DFT results

At the PBEsol level, Co3NiB4 (space group Cm) shows a formation enthalpy of -0.43 eV atom⁻¹. According to r2SCAN, Cd₆Se₅Te (space group No. 157) has a formation enthalpy of -0.72 eV atom⁻¹.